Computed values

Q: What does HSE06 give for a (100) slab of tetragonal HfMn$_4$As$_2$ [P4$_2$/mnm] (3.5 Å film) (remark: doubtful: it includes the strain energy of another functional's geometry)?
A: The surface energy is 0.30 J m-2.

Q: What does vdW-DF3-opt1 give for a (010) slab of orthorhombic HfZr$_2$Rh$_2$NiAl$_3$ [Amm2] (6.1 Å film) (remark: doubtful)?
A: The electronic DOS in a window of about ±0.2 eV centered on the Fermi energy is 1.009 states/eV per atom.

Task: estimate the LDA result for a (11-20) slab of monoclinic BeZnS$_2$ [Cm] (5.4 Å film).
Answer: VBM depth below vacuum 6.44 eV

Q: What does PBEsol give for a slab model of the (100) surface of BaSr$_8$Ca$_4$ (about 7 Å thick (on the ordered crystal's own axes), with Na for the outermost Ca)?
A: The mean NN distance is 3.921 Å, the geometric thickness (center to center of the outermost atoms) is 6.809 Å and the nearest-neighbour separation between a substitutional atom and the host film is 3.883 Å.

Task: estimate the vdW-DF3-opt2 result for the (110) surface of SbAs2Se6 [C2/c] (15.8 Å film) (remark: doubtful: it includes the strain energy of another functional's geometry).
Answer: surface energy 0.32 J m-2

Task: estimate the PBEsol+DMFT result for a Ni atom occupying a Fe lattice site (next to 6 Al and 2 Ga) in orthorhombic ordered FeGa$_{0.25}$Al$_{0.75}$ [Pmmm] (1 in 16).
Answer: largest paramagnetic-state d-shell local moment at long times 0.757 μB and max. instantaneous d moment 1.808 μB

Task: estimate the HSE06 result for a (101) slab of tetragonal YRh$_2$Zn$_2$ [P4/mbm] (11.2 Å film).
Answer: electronic DOS in a window of about ±0.2 eV centered on the Fermi energy 0.296 states/eV per atom

Task: estimate the HISS result for the (101) surface of PdAuIn4 [P4/mmm] (3.7 Å film) (remark: doubtful).
Answer: electronic DOS in a window of about ±0.2 eV centered on the Fermi energy 0.421 states/eV per atom